Compound  Space group  Case  Functional  Remark  Result
amorphous Ga2O3  -  Ga atom (bonded to 5 O; 2.59 Å from the defect) at interstitial H (charge -1; as a hydroxyl; nearest metals Ga at 2.4 Å, Ga at 2.4 Å, Ga at 2.6 Å, Ga at 2.6 Å and Ga at 2.6 Å)  LAK on r2SCAN geometries  such values missed their lab check; a learned potential made the glass; metals trap two of the electrons; includes a lasting rearrangement of the glass  C_Q (e²qQ/h) of ⁷¹Ga 14.9 MHz
glassy Y2O3  -  reaction Y-O + HCl → Y-Cl + H-O of one molecule with one Y-O bond, at one 2.27 Å Y–O bond chosen for a low-energy product, with the attacked Y bonded to 7 O and the leaving O bonded to 4 Y at 93°, 123° and 133° to the bond  PBE0-D3(BJ) on r2SCAN+rVV10 geometries  a learned potential made the glass; the molecule falls apart with no barrier; the attacked bond doesn't fully break  computed supercell band gap at Γ in the product state 5.78 eV
aqueous [TaO(C2H4NO2)(OH)3]⁻ ion  -  distorted octahedral, singlet, ligand bound by 1 O on N and 1 carbonyl O, protonated at amide N; ligand, in any protonation state: acetohydroxamate  B3LYP-D4/C-PCM with no outer waters  -  highest harmonic frequency 3822 cm-1
bare Mo(110)  -  band of the up-and-down vibration of H bonded to three Mo (mixed with the in-plane vibration of H bonded to three Mo; one mode per cell) at the reacting site after the step SiH4 → SiH3* + H*, 1.1 nm² cell  rev-vdW-DF2  not checked against measurements; the product may have lower forms  infrared intensity per cell for polarization perpendicular to the surface 0.1 km/mol
amorphous Ru36W24C40  -  melt-quenched  PBEsol  some light atoms bonded to each other; not fully relaxed; a learned potential made the glass  minimum W–W interatomic distance 2.63 angstrom; shortest W–Ru distance 2.47 angstrom; shortest W–C distance 1.98 angstrom; minimum Ru–Ru interatomic distance 2.50 angstrom; shortest Ru–C distance 1.93 angstrom; minimum C–C interatomic distance 1.39 angstrom
(-111)-oriented monoclinic HfO2 after surface hydroxylation (2.3 × 10¹⁴ terminal and 2.3 × 10¹⁴ bridging OH groups/cm²)  -  C atom (in C6H14O2Ti; bonded to H, O and 2 C; C-O 1.42 Å, C-C 1.52 Å) of the adsorbed product of the step O-H* + O-Ti(OiPr)3* → (O)2Ti(OiPr)2* + iPrOH (earlier: Ti(OiPr)4 binds at O-H and loses OiPr as iPrOH), 0.76 nm⁻² coverage  HSE06 ΔSCF on r2SCAN+rVV10 geometries  its lab check passed, but had no case like this; the product may have lower forms  BE(C 1s) relative to E_vac of the surface prior to adsorption (single-line experimental calibration) 291.71 eV
Ge(110), with one H on each top Ge atom, after replacing 8.8 H per nm² by Br  -  removal of one surface atom as GeBr2(g), 1.36 nm² cell  HSE06//r2SCAN+rVV10  not checked against measurements; a rebuilt layer, which a real surface needn't reach; an upper bound  minimum removal energy over the sites sampled, any ligands coming from the surface 2.13 eV
single H2O molecule on a pristine freestanding hexagonal SiO2 bilayer  -  at the top of the permeation barrier  r2SCAN+rVV10  -  Δr_O, mean in-plane displacement of the nearest O atoms away from the guest 0.01 angstrom; Δr_Si, mean in-plane displacement of the nearest Si atoms away from the guest 0.01 angstrom
clean (100) surface of Cu  -  reaction N2H4 → NHNH2* + H* (dissociative adsorption), 1.01 nm² slab cell  r2SCAN+rVV10  -  zero-point vibrational energy (ZPVE) correction to the barrier height, measured from the adsorbed state -0.23 eV; zero-point vibrational contribution to the energy of the activated complex, relative to the separated reactants -0.15 eV; ΔE_ZPE of adsorption, prior to reaction 0.08 eV; ZPE contribution to the overall reaction energy, from the separated reactants to the product -0.14 eV
system of one Br atom and a single unsupported 1H-WS2 sheet without defects  -  -  RPBE-D3(0) on r2SCAN+rVV10 geometries  barely checked against measurements  BE at the most stable site (vs. gas-phase atom, positive if bound) 0.71 eV; ΔE relative to ½ Br2, deepest site 0.40 eV
BN  F-43m  vacancy of B next to interstitial H, charge -2, C3v symmetry, atom: the defect's H, with 1 N as neighbours  r2SCAN  -  on-site IFC along the stiffest principal axis (rest of the lattice fixed) 28.6 eV/Å²; middle eigenvalue of the on-site force-constant matrix with all other atoms held fixed 5.11 eV/Å²; minimum principal value of the onsite force-constant tensor Φii (all other atoms clamped) 4.92 eV/Å²; harmonic zero-point energy difference (H minus D) 90 meV
reaction Ru(dmbd)(CO)3* → Ru(CH3C(CH2)C(CH2)CH2)(CO)3* + H* on Ru(10-15) precovered with 5.9 CO per nm²  -  1.69 nm² cell, dmbd: 2,3-dimethylbutadiene  harmonic transition-state theory on RPBE//rev-vdW-DF2  any barrier to entering the layer is left out; may be too fast, as any rise to the separated fragments isn't counted  log10 of the reactive sticking probability at 300 °C, assuming no blocking by the layer -8.5
a-GaZnO (Ga:Zn = 2:1)  -  O atom (bonded to 3 Ga; 2.70 Å from the defect) at an O vacancy (charge +2; the missing O was bonded to 2 Ga and 1 Zn; nearest metals Ga at 1.9 Å, Ga at 2.1 Å, Zn at 2.5 Å, Ga at 3.4 Å and Ga at 3.5 Å)  LAK on r2SCAN geometries  such values missed their lab check; a learned potential made the glass  ¹⁷O quadrupolar coupling constant C_Q 3.87 MHz
InAl7N8  Cm  Li on Al's site, an ordered alloy, on the 2a site with 4 N neighbours at a mean 1.91 Å, with the pure elements as reservoirs  HSE06  a lower state may be missing; not checked against measurements  energy of defect formation with the Fermi level at the gap centre 4.21 eV; most stable charge state with the Fermi level at midgap -2 e; formation energy E_f of the defect with charge +4 for a Fermi level at the top of the valence band 5.29 eV; formation energy E_f of the defect with charge 0 for a Fermi level at the top of the valence band 6.26 eV; formation energy E_f of the defect with charge -1 for a Fermi level at the top of the valence band 7.13 eV; formation energy E_f of the defect with charge -2 for a Fermi level at the top of the valence band 8.75 eV
an N dangling bond (backed by two Si) with O in place of the N near the interface of Si3N4 on the polar faces of Al0.25Ga0.75N  -  1.8 Å into the amorphous Si3N4 from interface 2, the N face, (000-1), of Al0.25Ga0.75N against Si3N4  TASK  one site in one model; the defect moves or rebonds away from this site; the same calculation in HSE06 missed its lab check  Fermi level position above the Al0.25Ga0.75N VBM where the stable charge state changes between 0 and -2 3.38 eV
the aqueous cleavage of the Ge-Ge bond of Ge(GeH3)(OH)F-GeH3 (a cluster model of germanium) by water  -  3 further explicit waters, in pure water, associative path  PBE0-D3(BJ)/SMD//B3LYP-D4  this method missed its lab check; ωB97M-V's barriers for Ge and SiGe are far above those from measured etch rates  effective activation Gibbs energy at 25 °C (maximum rise above the lowest preceding minimum, reactants included) 133.1 kJ/mol; log10 of the per-bond transition state theory rate in s⁻¹ at 25 °C in pure H2O -10.5